{"formula": "ordered Zr0.25Ti0.75O2", "sg": "Pm", "case": "neutral oxygen vacancy (site 3 of 8), supercell size: 24 atoms", "xc": "PBEsol", "mean outward relaxation of the nearest neighbours around the defect [angstrom]": -0.096, "maximum host-atom displacement [angstrom]": 0.346}
{"formula": "Ga2NAs", "sg": "R3m", "xc": "MS2", "average DOS within approximately ±0.4 eV of the Fermi level [states/eV per atom]": 0.117}
{"formula": "MgSc2Se4", "sg": "I41/amd", "case": "S substituting for Se, 1 in 16", "xc": "PBEsol", "cell parameter a [angstrom]": 7.824, "lattice parameter c [angstrom]": 11.04, "avg. dopant–NN distance (4 neighbors) [angstrom]": 2.554, "per-atom volume change ΔV/V0 [%]": -0.894}
{"formula": "Cd3SSe2", "sg": "P-3m1", "case": "substitutional aluminum impurity at the cadmium site (next to 6 Se), 1 of 12 replaced", "xc": "PBE+D3(BJ)", "substitutional energy [eV]": -0.65}